Calculated properties

hexagonal gallium(III) nitride, Au in an interstitial position, charge +2, spin 1/2, about Cs symmetry, nucleus: Ga with 4 N at 1.94 to 1.96 Å, 3.24 Å from the atom with the most spin | HSE06 (remark: the isotropic part lacks core polarization) | ⁶⁹Ga isotropic hyperfine coupling: -5.74 MHz | ⁶⁹Ga anisotropic hyperfine parameter b (A∥ = a + 2b): 0.41 MHz
parallel bilayer of MoSi₂N₄ sliding from AbBcBbA BcCaCcB to AbBcBbA CaAbAaC stacking, ε_biaxial = +4%, registry given bottom first, anions in caps | r²SCAN+rVV10 (remark: not checked against measurements) | shear domain-wall energy per unit length in the FK model: 1.775 eV/nm | Frenkel-Kontorova tensile soliton energy: 2.834 eV/nm | domain wall (DW) width (tensile type, Frenkel-Kontorova estimate): 9.79 nm